crystal	symmetry	case	functional	remark	result
h-BN	-	C–vacancy defect pair (C_B–V_B), defect charge 0, spin quantum number S = 1, quasi-Cs symmetry, lattice fixed at experiment	DD-PBE0 on HSE06 geometries	not fully relaxed	total spin population on the B atoms 0.03 electrons; total spin population on the C atoms -0.01 electrons; total spin population on the N atoms 1.97 electrons
4H-SiC	P63mc	B on Si's site next to F on C's site, 4H polytype, charge +1, spin 1/2, on the hexagonal site of Si and the quasi-cubic site of C, about C1 symmetry	DFT-HSE06	this charge is never the stable one	total spin population on the B atoms 0.05 electrons; total spin population on the C atoms 0.18 electrons; total spin population on the F atoms 0.11 electrons; total spin population on the Si atoms 0.67 electrons